Crystal, Space group, Case, Theory, Result
SmSI, R-3m, temperature: 600 K, r²SCAN+rVV10, median group velocity of heat-carrying phonons along the direction of lowest thermal conductivity 1.1 km s⁻¹; median lifetime of phonons carrying heat along the worst-conducting direction 33 ps
K2MgSnTe4, I-42m, at 300 K, r²SCAN+rVV10, median group velocity of heat-carrying phonons along the direction of lowest thermal conductivity 1.1 km s⁻¹; median lifetime of phonons carrying heat along the worst-conducting direction 16 ps
Cu2O3, Fdd2, temperature: 300 K, r2SCAN meta-GGA, "median v_g (heat carriers, highest-κ direction) 2.5 km s⁻¹; median lifetime of heat-carrying phonons along the direction of highest thermal conductivity 20 ps"
α-BeI2, -, temperature: 300 K, r²SCAN+rVV10, median group velocity of heat-carrying phonons along the direction of lowest thermal conductivity 0.94 km s⁻¹; median lifetime of phonons carrying heat along the worst-conducting direction 11 ps
4H-PbI2, P63mc, at 300 K, r²SCAN+rVV10, "median v_g (heat carriers, highest-κ direction) 0.82 km s⁻¹; median lifetime of heat-carrying phonons along the direction of highest thermal conductivity 10 ps"
Sr2CuO2I2, I4/mmm, temperature: 300 K, r²SCAN+rVV10, median group velocity of heat-carrying phonons along the direction of lowest thermal conductivity 1.4 km s⁻¹; median lifetime of phonons carrying heat along the worst-conducting direction 56 ps
α-LiAlO2, R-3m, temperature: 300 K, r2SCAN meta-GGA, "median v_g (heat carriers, highest-κ direction) 4.6 km s⁻¹; median lifetime of heat-carrying phonons along the direction of highest thermal conductivity 2.5 ps"
MgAl2Se2S2, R-3m, temperature: 600 K, r²SCAN+rVV10, "median v_g (heat carriers, highest-κ direction) 2.3 km s⁻¹; median lifetime of heat-carrying phonons along the direction of highest thermal conductivity 8.6 ps"